HSE06 predicts that a Ti interstitial defect in 2H-aluminum nitride (+2 charge state with 2 unpaired e⁻) has a distance between Ti and its 2 nearest Al neighbours of 2.34 angstrom, a force constant k of the Ti–Al stretch (2 nearest Al atoms) of 10.3 eV/Å², a distance between Ti and its 3rd closest Al neighbor of 2.41 angstrom, a Ti–Al stretching force constant for the 3rd nearest Al atom of 9.1 eV/Å², a distance between Ti and its 6th closest N neighbour of 2.45 angstrom and a k_stretch(Ti–N) for the 6th nearest N of -0.4 eV/Å².